Calculated properties

Formula  Case  Theory  Al–F distance (bond formed in the reaction) [Å]  MBO(Al–F) for the bond formed during the reaction
exit-channel complex of the gas-phase NbH2F3 + AlH3 → NbH3F2 + AlH2F ligand exchange  S = 0  ωB97X-D3(BJ)  1.78  0.67